DFT results

rhombohedral Mg4ZnS5 (R3m, #160) by r2SCAN -> average volume per atom 22.0 Å³/atom
pyrochlore Lu2V2O7, +2.4% strain along the [110] axis, no transverse cell relaxation by MACE-MPA-0 (machine-learned potential) (remark: without LO-TO splitting) -> top zone-centre optical mode 630 cm-1
GaInAl2O6 (P-3m1), on the lattice of ScInAl2O6 by mBEEF -> calculated bandgap 3.00 eV
tetragonal NiAuSn (I4/mmm, #139), -1.5% [100] uniaxial strain by PBEsol+DMFT -> calculated bandgap 0.00 eV
hexagonal BiSeI (P6_3mc, #186) by r2SCAN+D4 -> m_e* 0.73 m0
cubic Sc6Zn2CO (Fm-3m, #225) by MS0 -> average volume per atom 17.6 Å³/atom
HfPtPd2 (P4/mmm) by HSE06 -> DOS near E_F (about ±0.2 eV) 0.099 states/eV per atom, Voigt–Reuss–Hill shear modulus 104.7 GPa, Young's modulus (Voigt–Reuss–Hill average) 269.4 GPa, C11 322.9 GPa, C12 169.4 GPa, C13 148.9 GPa
monoclinic Sc4SSeTe4 (Pm, #6) by r2SCAN+D3(BJ) (remark: without LO-TO splitting) -> top zone-centre optical mode 300 cm-1